We ran r²SCAN on silver interstitial migration in anatase (titanium dioxide) (path: the lowest for long-range travel, charge +1) (remark: not checked against measurements) and found that its migration barrier is 0.83 eV, its migration volume (positive if pressure raises the barrier) is 5.3 Å³, its slope of the migration barrier with tensile biaxial strain in the (001) plane is 35 meV/%, its slope of the migration barrier with tensile strain under uniaxial stress along [100] (minimum over orientations) is -105 meV/% and its slope of the migration barrier with tensile strain under uniaxial stress along [100] (maximum over orientations) is 133 meV/%. When CH$_3$OH* dissociation into CH$_2$OH* + H* on the Ir(211) surface at an acac coverage of 1.6 nm⁻² (1.82 nm² cell, acac: acetylacetonate) is calculated with rev-vdW-DF2 (remark: this method missed its lab check on clean surfaces' barriers; the layer has a lower arrangement that the search missed; the layer rearranges into a higher form than its reference, and a lower one may exist; the search may have missed a lower arrangement of the layer), the activation barrier from the adsorbed reactant is 0.66 eV and the reverse activation barrier from the separately adsorbed products is 1.20 eV. We ran r²SCAN on r²SCAN+rVV10 geometries on a C atom (bonded to O and 2 C) of intact adsorbed hexafluoroacetylacetone (enol) on bare In$_{0.5}$Ga$_{0.5}$As(110) surface (coverage = 0.69/nm2) (remark: the alloy is an ordered stand-in; less sure, as electrons probably drifted into a level that the hole pulls down) and found that its Bader charge of C (with the core hole, counting its charge) is -0.51 e and its adsorbate's gain of Bader electrons with the core hole (which overstates the charge transfer) is 0.41. When a wurtzite AlN(0001) film sandwiched between two Pt(111) electrodes under short-circuit boundary conditions (8 cation planes thick, fcc Pt strained to fit the film, abrupt single-domain model, with 1 N added for each outermost cation at its top interface, polarized toward the top interface) is calculated with LDA on r²SCAN+rVV10 geometries (remark: not checked against measurements; an electrode reconstructed), the out-of-plane electric field in the film (negative if it opposes the polarization) is -6.1 MV/cm. We ran r²SCAN on a Zn atom (bonded to 5 O; 3.86 Å from the defect) at an O vacancy with one H 2.5 Å away (charge -1; as H on metal; the missing O was bonded to 1 In and 3 Zn; the metals nearest to the vacant site are Zn at 1.5 Å, Zn at 1.7 Å, In at 2.1 Å, Zn at 2.1 Å and Zn at 3.1 Å) in amorphous In-Zn-O with In:Zn = 1:3 (remark: such values missed their lab check; a learned potential made the glass; it may ionize in a larger cell; metals trap two of the electrons, and in HSE06 such forms are almost never as stable as charge +1; the sign means little, as η is near 1) and found that its quadrupole coupling C_Q of ⁶⁷Zn is 12.1 MHz and its field-gradient asymmetry η is 0.91. When the band of the Si-O stretch of OH bonded to Hf and Si (2 modes per cell) at the reacting site after the step O-H* + HfCl4 → O-HfCl3* + HCl on 4H-SiC(0001), with one OH on each top Si atom (1.0 nm² cell) is calculated with GGA-PBEsol (remark: not checked against measurements; an idealized termination; the product may have lower forms; rough, from few k-points), the infrared intensity (per cell, summed over both in-plane directions) is 42 km/mol. When the S$_{\mathrm{N}}$–Zr$_{\mathrm{Al}}$ pair in wurtzite aluminum nitride (charge 0, spin 1, about C3v symmetry, nucleus: Al with 3 N at 1.85 to 1.87 Å and 1 S at 2.19 Å, 3.77 Å from the atom with the most spin, mean of 3 alike) is calculated with DD-PBE0 on HSE06 geometries, the quadrupole coupling eQVzz/h of ²⁷Al is 9.69 MHz and the net spin on the atom (in its Voronoi cell) is 0.024 electrons. When the Ti$_{\mathrm{Hf}}$–H$_{\mathrm{i}}$ pair in ferroelectric orthorhombic hafnium oxide (charge -3, spin 1, about C1 symmetry, nucleus: O with 3 Hf at 2.11 to 2.18 Å and 1 Ti at 2.18 Å, 2.18 Å from the atom with the most spin) is calculated with r²SCAN on HSE06 geometries (remark: the electron may be partly the host's own; in a test radical the isotropic part was over 25% off the all-electron value), the isotropic ¹⁷O hyperfine coupling a is 0.61 MHz and the axial ¹⁷O hyperfine coupling b (A∥ = a + 2b) is 0.54 MHz.